When CaYCo2Ge2 (P-3m1) is calculated with PET-OMat-S (machine-learned potential) (remark: doubtful: it relaxed to a cell whose proportions differ from the given one's by over 8%), the formation energy from the elements is -0.5 eV atom⁻¹.

When Zr2NbTe2 (I4/mmm) is calculated with r2SCAN+D3(BJ), the average volume per atom is 24 Å3/atom.

When Rb2BaPtO4 (I-4m2) is calculated with DFT-HSE06 (remark: without LO-TO splitting), the top zone-centre optical mode is 732 cm^-1.

When InGa2AlN2As2 (Pm) is calculated with DFT-PBEsol, the K0 is 99 GPa.

We ran DFT-PBEsol on Ba2Ag2SeTeF2 (P4mm) (+3% biaxial strain in the (100) plane) and found that its energy relative to the unstrained structure is 11.25 meV per atom and its mean in-plane stress (negative in compression) is 2.548 GPa.

When ordered Ge0.3Si0.7 (R3m) (under biaxial strain of +1.5% in the (0001) plane, other dimensions fixed) is calculated with DFT-r2SCAN, the energy relative to the unstrained structure is 6.568 meV per atom and the mean in-plane stress (negative in compression) is 3.252 GPa.

When Y2PtCu (P4/mmm) is calculated with N12, the N(E) within ~0.2 eV of EF is 0.658 states/eV per atom and the mean Fermi speed is 5.677 10⁵ m/s.

We ran DFT-HSE06 on ZnGa2SeSTe2 (P1) (-1% equibiaxial strain in (100)) and found that its calculated Eg^dir is 2.184 eV.